Simulation summary

We ran RPBE + harmonic transition-state theory on rescaled r²SCAN geometries and vibrations on Br diffusing interstitially in TaN (P-6m2) (Br on the N site with that atom kicked out in the ground state, along the fastest diffusion direction, [001]) (remark: not checked against measurements; the small cell strains the interstitial, raising its energy; the small cell strains the saddle, raising its energy; a lower path may have been missed; most of the impurity would be trapped at vacancies, so a measured diffusivity would be lower; reaching this path from the most stable site may cost more) and found that its base-10 logarithm of the diffusivity D (m²/s) at 100 °C is -72.2, its base-10 logarithm of the diffusivity D (m²/s) at 400 °C is -43.3, its base-10 logarithm of the diffusivity D (m²/s) at 800 °C is -29.8, its apparent activation energy of the diffusion coefficient at 400 °C is 4.81 eV and its log₁₀[D₀/(m² s⁻¹)] at 400 °C is -7.2.

When an In atom (neighbours O at 2.07, 2.08, 2.08, 2.16 and 2.17 Å; nearest metal Ga at 3.05 Å; 2.6 Å from the defect) at an O vacancy holding one H (charge 0; as H on metal; the missing O was bonded to 3 In and 1 Zn; nearest metals Zn at 1.8 Å, In at 2.2 Å, In at 2.4 Å, In at 2.6 Å and Zn at 3.0 Å) in am-InGaZnO₄ is calculated with HSE06 on r²SCAN geometries (remark: not checked against measurements; a learned potential made the glass; it may ionize in a larger cell; this method's Ga and In couplings were 30 to 70% too small in two measured radicals; the isotropic part lacks core polarization; this form is never the stable one in HSE06), the a_iso(¹¹⁵In) is 165 MHz, the ¹¹⁵In hyperfine coupling tensor principal component (smallest in magnitude) is 161 MHz, the principal hyperfine parameter Aii of ¹¹⁵In (second largest in magnitude) is 161 MHz and the largest-magnitude eigenvalue of the In-115 hyperfine matrix is 172 MHz.

We ran r²SCAN+rVV10 on rescaled rev-vdW-DF2 geometries on Ga in place of one Al atom 2.9 Å below the Al-terminated NiAl(100) surface (remark: the same calculation in rev-vdW-DF2 missed its lab check on pure metals; the clean slab may be magnetic) and found that its substitution energy E_sub with GaH₃ gas minus 3/2 H₂ as the Ga reservoir and solid Al as the Al reservoir is -0.96 eV.

We ran HISS on interstitial H near the interface of HfO2/SiO2 on Si0.75Ge0.25(001) strained to Si (1.3 Å into the amorphous SiO2 from interface 1, the upper (001) face of Si0.75Ge0.25 against SiO2, bonded to 1 Si at charge +1, bonded to 1 Si at charge -1) (remark: one site in one model; its rebonding leaves an atom further out short of a bond; not converged with the cell's size; the same calculation in HSE06 missed its lab check) and found that its energy of the +1/-1 transition level relative to the valence-band edge of Si₀.₇₅Ge₀.₂₅ is 0.09 eV.

When Zr at the Al position next to Ca at the Al position (ZrAl–CaAl) in wurtzite AlN (charge -1, spin 1/2, about Cs symmetry, nucleus: Zr with 5 N at 2.07 to 2.73 Å, part of the defect and with the most spin) is calculated with DFT-HSE06, the spin-up minus spin-down electron count in the atom's Voronoi cell is 0.538 electrons, the s-projected spin magnetization within the atom's PAW sphere is 0.039 electrons, the site-projected net spin of p character (PAW sphere) is -0.003 electrons, the d-projected spin magnetization within the atom's PAW sphere is 0.371 electrons and the f-orbital spin population in the atom's PAW sphere is 0.001 electrons.

We ran LAK on r²SCAN geometries on Ge (Fd-3m) with V on 3.12% of the Ge sites (1.4×10²¹ cm⁻³) (periodic array of neutral dopants, at the undoped r2SCAN lattice, no spin-orbit coupling, conduction band edge taken at L) (remark: not checked against measurements) and found that its centroid of the majority-spin V d resonance in the conduction band, measured from the valence band maximum is 1.27 eV, its minimum energy of the spin-majority V d level in the CB, measured from the valence band maximum is 0.87 eV, its top of the V d level in the majority-spin channel of the conduction band above the valence band maximum is 1.59 eV, its percent occupancy of the majority-spin V d resonant level in the conduction band is 0.0 % and its V contribution to the V d level in the conduction band, majority-spin channel is 54 %.

When interstitial carbon near the interfaces of SiO₂ with the two polar faces of 4H-SiC (model 3) (0.9 Å into the amorphous SiO2 from interface 1, the Si face, (0001), of 4H-SiC against SiO2, bonded to 1 C + 1 H at charge +2, bonded to 1 C + 1 H + 1 Si at charge -2) is calculated with DFT-HSE06 (remark: one site in one model; the defect moves or rebonds away from this site; this method missed its lab check; includes rebonding), the optical charge-transition level from charge +1 to 0, relative to the 4H-SiC VBM is 2.39 eV, the reorganization energy in the final charge state, q = +1 → 0 is 1.40 eV and the total mass-weighted displacement, +1/0 is 3.4 amu^½ Å.

We ran DFT-PBEsol on perovskite SrZrO₃:Bi,Na (1 Bi_Sr + 1 Na_Sr per 8 f.u.) (most stable configuration found, fully relaxed, P1 symmetry, pseudocubic a ≤ b ≤ c, clamped single-domain values at 0 K) (remark: the same calculation in r2SCAN+rVV10 missed its lab check; functionals give different space groups; the cell is polar, so this may be a frozen ferroelectric's response) and found that its average static dielectric constant is 51.4, its static dielectric constant along a is 48.1, its zero-frequency dielectric constant for E ∥ b is 49.0 and its εc(0) is 57.0.